formula  system  method  remark  mean polar displacement of Zr along a [Å]  mean polar displacement of Zr along b [Å]  mean polar displacement of Zr along c [Å]
perovskite superlattice with SrZrO<sub>3</sub> and BaZrO<sub>3</sub> layered parallel to the (111) plane  3 and 1 cation planes in turn, stress-free, space group P21, pseudocubic axes a ≤ b ≤ c  DFT-LDA  not checked against measurements  0.000  0.005  0.005